Crystal  System  Method  Remark  Result
clean m-HfO₂(1̄11)  surface Hf atom (bonded to 6 O, and to N of the adsorbate; 0.8 Å below the adsorbate-free surface's top heavy atom; one of 2 alike) beside intact adsorbed ZrCp(NMe2)3, adsorption density 0.76 nm⁻²  PBEsol ΔSCF on r2SCAN+rVV10 geometries  its lab check passed, but had no case like this; less sure for a transition metal in a compound  hafnium 4f7/2 core-electron binding energy shift (ΔCEBE) from the same level in the substrate -0.22 eV
amorphous InGaZnO4 with 6.9 OH per nm²  Hf atom (in C4H13HfN2O; bonded to O and 2 N, and to 2 O of the surface) of the adsorbed product of the step O-Hf(NMe2)3* + H2O → O-Hf(NMe2)2(OH)* + HNMe2 (earlier: Hf(NMe2)4 binds at O-H and loses NMe2 as HNMe2), coverage 0.86 per nm²  HSE06 ΔSCF on r2SCAN+rVV10 geometries  not checked against measurements; one small patch, and a learned potential made the glass; the surface is metastable, as it has a lower form; the product may have lower forms; less sure for a transition metal in a compound  Hf 4f7/2 core-level binding energy shift relative to hafnium bonded to 4 nitrogen atoms in gas-phase tetrakis(dimethylamido)hafnium 0.53 eV
(101) face of alpha-cristobalite (SiO₂) bearing 4.9 fluorine atoms per square nanometer  Hf atom (bonded to 4 N, and to F of the surface) of intact adsorbed Hf(NEtMe)4, adsorption density 0.61 nm⁻²  r2SCAN ΔSCF on r2SCAN+rVV10 geometries  not checked against measurements; less sure for a transition metal in a compound  Hf 4f7/2 core-level shift with respect to Hf bound to 4 N in gas-phase TEMAH 1.18 eV; Hf 4f7/2 initial-state shift vs. Hf bonded to 4 N in gas-phase Hf(NEtMe)4 1.70 eV; final-state term of the Hf 4f7/2 CLS (total minus initial-state part) relative to Hf bonded to 4 N in gaseous TEMAH -0.52 eV
bare CoSi₂(111) slab whose topmost trilayer is Si–Co–Si  Hf atom (in HfI3; bonded to 3 I, and to 4 Si and 3 Co of the surface) of reacted HfI4 (split into HfI3 (on Co and Si) and I (on Co and Si)), adsorption density 0.91 nm⁻²  RPBE ΔSCF on r2SCAN+rVV10 geometries  not checked against measurements; other products may be lower; less sure for a transition metal in a compound  XPS chemical shift of Hf 4f7/2 vs. Hf bonded to 4 I in HfI₄(g) (adsorbate-free surface work function added) -2.54 eV